Calculated properties

formula, case, method, remark, result
"thermal ALD of MoSi2 on Si-terminated hexagonal MoSi2(10-11) from MoCl5, then SiH2I2", "doses: 10 Pa for 2 s then 100 Pa for 10 s, with 5 s purges", a mean-field microkinetic model on rev-vdW-DF2 (worse than guessing on published processes), "this model missed its lab check; some by-products' volatility is assumed; saturation is unsure, as dense layers rebuild the surface; no growth of MoSi2, with solid MoCl2 favoured; that may be false, as this functional puts deposition too far uphill", net per-cycle Mo growth at 200 °C 0.00 atoms/nm²; net per-cycle Si growth at 200 °C -0.0060 atoms/nm²
"thermal ALD of Mo5Si3 on Si-terminated Mo5Si3(110) from MoCl4, then SiH2I2", "doses: 10 Pa for 2 s then 100 Pa for 10 s, with 5 s purges", a mean-field microkinetic model on rev-vdW-DF2 (worse than guessing on published processes), "this model missed its lab check; some by-products' volatility is assumed; by-products leave only because the model's crowding weakens their binding; self-limited growth, off the film's composition", net per-cycle Mo growth at 300 °C 0.45 atoms/nm²; net per-cycle Si growth at 300 °C 0.89 atoms/nm²
MoF6-then-(CH3)3CNH2 thermal ALD of Mo2N on Mo/N-terminated β-Mo2N (001), "doses: 10 Pa for 2 s then 100 Pa for 10 s, with 5 s purges", a mean-field microkinetic model on RPBE//rev-vdW-DF2 (worse than guessing on published processes), "this model missed its lab check; the model lacks some of a nitride's states, so a lack of growth may be false; no growth of Mo2N, with solid MoF3 favoured; that may be false, as this functional puts deposition too far uphill", net per-cycle Mo growth at 400 °C 0.00 atoms/nm²; net per-cycle N growth at 400 °C 0.00 atoms/nm²
"thermal ALD of Mo on Mo(111) from MoCp(CO)2(NO), then H2O", "doses: 10 Pa for 2 s then 100 Pa for 10 s, with 5 s purges", a mean-field microkinetic model on rev-vdW-DF2 (worse than guessing on published processes), "this model missed its lab check; the precursor already loosens a ligand as it lands; the model has no sink for the precursor's carbon, so any that stays limits growth; saturation is unsure, as dense layers rebuild the surface; no growth of Mo, with solid C favoured; that may be false, as this functional puts deposition too far uphill", net per-cycle Mo growth at 100 °C 0.00 atoms/nm²